Computed values

Compound	System	Functional	Si–B_LG distance (LG: leaving group) [angstrom]
the intermediate in the aqueous cleavage of the Si-B bond of SiH2(OH)-BH3⁻ (a cluster model of boron-doped silicon) by HF with H3O⁺	3 further explicit waters, etchant at 1 mol/L, its parts already together, direct path with no adduct; at this point: with the bond whole	B3LYP-D4/C-PCM	2.220